Calculated properties

With LAK on r²SCAN geometries, we obtain for a Ga atom (bonded to 5 O; 2.44 Å from the defect) at interstitial H (charge +1; as a hydroxyl; nearest metals Ga at 2.4 Å, Zn at 2.5 Å, Zn at 2.6 Å, In at 2.9 Å and Zn at 2.9 Å) in a-InGaZnO4 (cooling rate 270 K/ps) (remark: such values missed their lab check; a learned potential made the glass; includes a lasting rearrangement of the glass) a ⁷¹Ga quadrupolar coupling constant C_Q of 22.1 MHz.